Computed values

crystal & space group & functional & result \\
\hline
orthorhombic Rh2NiCa2 & Immm & r2SCAN meta-GGA & EFG tensor eigenvalue Vzz for Ca -2.82 ×10²¹ V/m²; (Vxx − Vyy)/Vzz at the Ca site 0.46; absolute value of the nuclear quadrupole coupling constant of calcium 2.78 MHz; highest nuclear quadrupole resonance frequency of calcium 0.583 MHz; EFG tensor eigenvalue Vzz for Ni -3.72 ×10²¹ V/m²; (Vxx − Vyy)/Vzz at the Ni site 0.66 \\
Ti2PdAu2 & C2/m & r2SCAN meta-GGA & EFG tensor eigenvalue Vzz for Pd -4.90 ×10²¹ V/m²; (Vxx − Vyy)/Vzz at the Pd site 0.39; absolute value of the nuclear quadrupole coupling constant of palladium 78.2 MHz; highest nuclear quadrupole resonance frequency of palladium 22.8 MHz \\
C15H21Br3 & R3 & r2SCAN+rVV10 & EFG tensor eigenvalue Vzz for Br 68.4 ×10²¹ V/m²; (Vxx − Vyy)/Vzz at the Br site 0.03; absolute value of the nuclear quadrupole coupling constant of bromine 510 MHz; highest nuclear quadrupole resonance frequency of bromine 255 MHz \\
monoclinic Be2AgTlCl6 & C2/c & r2SCAN meta-GGA & EFG tensor eigenvalue Vzz for Tl 6.77 ×10²¹ V/m²; (Vxx − Vyy)/Vzz at the Tl site 0.72; EFG tensor eigenvalue Vzz for Ag -2.68 ×10²¹ V/m²; (Vxx − Vyy)/Vzz at the Ag site 0.72; EFG tensor eigenvalue Vzz for Be -0.29 ×10²¹ V/m²; (Vxx − Vyy)/Vzz at the Be site 0.65 \\
YAgAu2 & Pmmn & r2SCAN meta-GGA & EFG tensor eigenvalue Vzz for Y -1.29 ×10²¹ V/m²; (Vxx − Vyy)/Vzz at the Y site 0.55; EFG tensor eigenvalue Vzz for Ag -2.87 ×10²¹ V/m²; (Vxx − Vyy)/Vzz at the Ag site 0.72 \\
tetragonal MoNb2 & I4/mmm & r2SCAN meta-GGA & EFG tensor eigenvalue Vzz for Nb 0.01 ×10²¹ V/m²; EFG tensor eigenvalue Vzz for Mo 0.05 ×10²¹ V/m²; (Vxx − Vyy)/Vzz at the Mo site 0.00; absolute value of the nuclear quadrupole coupling constant of molybdenum 0.024 MHz; highest nuclear quadrupole resonance frequency of molybdenum 0.007 MHz \\
tetragonal RhCoYSi2 & I-4m2 & r2SCAN meta-GGA & EFG tensor eigenvalue Vzz for Rh -2.24 ×10²¹ V/m²; (Vxx − Vyy)/Vzz at the Rh site 0.00; EFG tensor eigenvalue Vzz for Si 1.42 ×10²¹ V/m²; (Vxx − Vyy)/Vzz at the Si site 0.40 \\
orthorhombic RbFrTe2 & Pnma & r2SCAN+rVV10 & EFG tensor eigenvalue Vzz for Te 86.1 ×10²¹ V/m²; (Vxx − Vyy)/Vzz at the Te site 0.00 \\
monoclinic CrBiO3 & P2_1/c & r2SCAN+U & EFG tensor eigenvalue Vzz for Bi -62.9 ×10²¹ V/m²; (Vxx − Vyy)/Vzz at the Bi site 0.30; absolute value of the nuclear quadrupole coupling constant of bismuth 642 MHz; highest nuclear quadrupole resonance frequency of bismuth 106 MHz; EFG tensor eigenvalue Vzz for Cr -1.29 ×10²¹ V/m²; (Vxx − Vyy)/Vzz at the Cr site 0.43 \\
monoclinic FeLi2P2O7 & P2_1 & r2SCAN+U & EFG tensor eigenvalue Vzz for Fe 20.4 ×10²¹ V/m²; (Vxx − Vyy)/Vzz at the Fe site 0.17 \\
monoclinic ordered Sc2Te2.5Se0.5 & C2/m & r2SCAN+rVV10 & EFG tensor eigenvalue Vzz for Se -3.46 ×10²¹ V/m²; (Vxx − Vyy)/Vzz at the Se site 0.02 \\
BiSnF5 & C2/c & r2SCAN meta-GGA & EFG tensor eigenvalue Vzz for Bi -15.7 ×10²¹ V/m²; (Vxx − Vyy)/Vzz at the Bi site 0.94; absolute value of the nuclear quadrupole coupling constant of bismuth 161 MHz; highest nuclear quadrupole resonance frequency of bismuth 24.7 MHz; EFG tensor eigenvalue Vzz for Sn -17.8 ×10²¹ V/m²; (Vxx − Vyy)/Vzz at the Sn site 0.46 \\
orthorhombic TlAu3Rb2 & Pmma & r2SCAN meta-GGA & EFG tensor eigenvalue Vzz for Tl 20.4 ×10²¹ V/m²; (Vxx − Vyy)/Vzz at the Tl site 0.03 \\
YPd2Zn & P63/mmc & r2SCAN meta-GGA & EFG tensor eigenvalue Vzz for Zn 6.41 ×10²¹ V/m²; (Vxx − Vyy)/Vzz at the Zn site 0.00; absolute value of the nuclear quadrupole coupling constant of zinc 18.9 MHz; highest nuclear quadrupole resonance frequency of zinc 5.68 MHz \\
Na2Ag2ThTe4 & C2/m & r2SCAN+rVV10 & EFG tensor eigenvalue Vzz for Na 0.53 ×10²¹ V/m²; (Vxx − Vyy)/Vzz at the Na site 0.13; absolute value of the nuclear quadrupole coupling constant of sodium 1.33 MHz; highest nuclear quadrupole resonance frequency of sodium 0.669 MHz; EFG tensor eigenvalue Vzz for Ag 1.98 ×10²¹ V/m²; (Vxx − Vyy)/Vzz at the Ag site 0.35 \\
monoclinic Ru2Si & C2/m & r2SCAN meta-GGA & EFG tensor eigenvalue Vzz for Si -3.92 ×10²¹ V/m²; (Vxx − Vyy)/Vzz at the Si site 0.19 \\